Calculated properties

Task: estimate the DFT-PBE result for a neutral Si antisite on the Sn site (SiSn) (next to 4 Sn) in ordered Sn0.75Si0.25 (P-4m2, No. 115) (simulation box of 32 atoms).
Answer: average displacement of first-nearest-neighbor atoms away from the defect site -0.172 Å and maximum change in position of a host atom 0.173 Å

Task: estimate the DFT-PBEsol result for a neutral O-site vacancy (VO) (site 2 of 4) in ordered Mg0.75Zn0.25O (Pmm2, No. 25) (32-atom supercell under +0.75% (010) biaxial strain ({0001} of the parent hexagonal lattice)).
Answer: average displacement of first-nearest-neighbor atoms away from the defect site -0.045 Å and maximum change in position of a host atom 0.249 Å

Task: estimate the DFT (LDA) result for a Cu2SrO3(100) slab (Cmmm, No. 65) (thickness t = 3.9 Å).
Answer: average DOS within approximately ±0.2 eV of the Fermi level 0.560 states/eV per atom

Q: What does DFT (LDA) give for the (100) surface of sodium aurate (NaAuO2) (C2/m, No. 12) (thickness t = 8.9 Å) (remark: doubtful: it includes the strain energy of another functional's geometry)?
A: The surface formation energy is 0.35 J m⁻².

Task: estimate the DFT-PBE result for a neutral C-site vacancy (VC) (next to 3 Ta and 1 W) in WTaSi2C4 (P3m1, No. 156) (simulation box of 32 atoms).
Answer: average DOS within approximately ±0.4 eV of the Fermi level 0.321 states/eV per atom

Task: estimate the DFT-PBE result for Sn at the Al position (SnAl) (next to 3 As and 1 Sb) in ordered AlAs0.5Sb0.5 (R3m, No. 160) (sublattice concentration 1/14).
Answer: unit cell dimension a 4.279 Å, c-axis lattice parameter 20.79 Å, average distance from the dopant site to its 4 nearest neighbors 2.804 Å and atomic volume change ΔΩ/Ω0 2.459 %

Q: What does DFT-PBEsol give for tetragonal tungsten silicide (with -0.5% equibiaxial strain applied parallel to (001))?
A: The average DOS within approximately ±0.4 eV of the Fermi level is 0.130 states/eV per atom.

Task: estimate the HSE06@PBE result for a GaInPAs(010) slab (Cm, No. 8) (thickness t = 6.1 Å).
Answer: theoretical band gap 0.97 eV